Computed values

HSE06 hybrid DFT predicts that LiSrAl2N3 in C2/m has a net magnetic moment μ of 0.00 μB/atom. r2SCAN meta-GGA predicts that CaTh(PO4)2 in Pmmn has a net magnetic moment μ of 0.00 μB/atom.